PBEsol on HSE06 geometries run on HfO₂ on SiO₂ (both amorphous), interstitial O (charge 0; 2.2 Å into the amorphous SiO2 from the interface; nearest its centre are O at 0.0 Å, O at 1.5 Å and Si at 1.7 Å) in a stack (remark: atoms' shifts narrowly missed their lab check; one small model of the interface) finished: defect-induced O 1s core-level binding energy shift (initial-state approximation, single atom at 3.0 Å from the defect centre, lower-valued of 2 groups there) = 0.06 eV, defect-induced initial-state O 1s binding-energy shift for one atom 3.0 Å from the defect center (higher-valued of 2 site types at that distance) = 0.15 eV, defect-induced O 1s core-level binding energy shift (initial-state approximation, single atom at 3.2 Å from the defect centre, lower-valued of 2 groups there) = -0.04 eV, defect-induced initial-state O 1s binding-energy shift for one atom 3.2 Å from the defect center (higher-valued of 2 site types at that distance) = 0.05 eV, defect-induced initial-state Hf 4f core-level shift for one atom 3.3 Å from the defect center = 0.14 eV, defect-induced initial-state Si 2p core-level shift for one atom 3.4 Å from the defect center = 0.01 eV
r2SCAN+rVV10 run on a 5-atom Ti cluster on bare CoSi2(111), ending in a Si-Co-Si trilayer, lowest heaped or upright form finished: shortest Ti-Ti distance in the cluster = 2.55 Å, shortest adsorbate–Co(surface) distance = 2.28 Å, net atomic charge summed over the cluster, Bader method = 3.54 e, Σm_Hirshfeld over the cluster atoms (spin only) = 4.6 μ_B, binding energy of the cluster to the surface, relative to the free cluster in the same frozen geometry (positive if bound) = 15.46 eV
binary-encounter-Bethe (BEB) theory on Hartree-Fock orbitals with an ωB97M-V threshold run on gaseous GeMe3(SiH3), name: trimethyl(silyl)germane (remark: this method missed its lab check) finished: peak electron-impact total ionization cross section (TICS) = 16.7 Å²
r2SCAN+rVV10 run on Mn_3 cluster on Mo(110) with a 1/2 ML (2×1) O overlayer in threefold hollows, lowest-energy structure found, surface reactions included (remark: it reacts with the surface, and a lower structure may well be missing) finished: shortest Mn-Mn distance in the cluster = 2.67 Å, shortest adsorbate–O(surface) distance = 1.85 Å, net atomic charge summed over the cluster, Bader method = 2.76 e, Σm_Hirshfeld over the cluster atoms (spin only) = 4.5 μ_B, binding energy of the cluster to the surface, relative to the free cluster in the same frozen geometry (positive if bound) = 7.98 eV
HSE06 run on aluminium nitride (AlN), H–Mg complex (Hᵢ–Mg_Al), spin state with total moment 0 μB for defect charge 0 and 1 μB for defect charge -1, metastable form of the defect at charge -1 (remark: one charge is never the lowest (negative U)) finished: configuration-coordinate difference ΔQ between the q = 0 and q = -1 equilibrium geometries = 1.63 amu^½ Å, max. atomic displacement, 0/-1 = 0.76 Å
harmonic transition-state theory on r2SCAN+rVV10//rev-vdW-DF2 run on AlBr–H bond-breaking step AlHBr* → AlBr* + H* on Al-terminated D023-ZrAl₃(110) (remark: the same calculation in rev-vdW-DF2 missed its lab check on barriers) finished: log10 k_fwd (s⁻¹) at 200 °C = 10.4, log10 k_fwd (s⁻¹) at 300 °C = 11.0, log10 k_fwd (s⁻¹) at 400 °C = 11.4, log10 of the site-normalized backward rate constant in s⁻¹ at unit coverages, 300 °C = 11.0
rev-vdW-DF2 run on HCOOH* → CHOH* + O* on EtCp-precovered Ir(111) (1.2 EtCp/nm²), A = 1.61 nm² (remark: this method missed its lab check on clean surfaces' barriers; the clean surface's cell may differ in width) finished: coverage-induced shift of the transition-state energy from its clean-surface value, both relative to the gas phase = -0.07 eV
ωB97M-V/C-PCM//B3LYP-D4 run on Ge-Ge bond oxidation of Ge(GeH₃)₃-GeH₃ (germanium cluster model) by H₂O₂ with NH₃ in aqueous solution, 3 more explicit waters, c(etchant) = 1 mol/L, etchant preassembled, oxidation in one step (remark: this method missed its lab check; probably too high, as this functional overestimates saddles with a long O-O bond; ωB97M-V's barriers for Ge and SiGe are far above those from measured etch rates) finished: ΔG‡(25 °C, largest rise from reactants or any earlier minimum) = 155.6 kJ mol⁻¹, log₁₀(k_TST/s⁻¹) per bond (25 °C, [preassociated etchant] = 1 M) = -14.5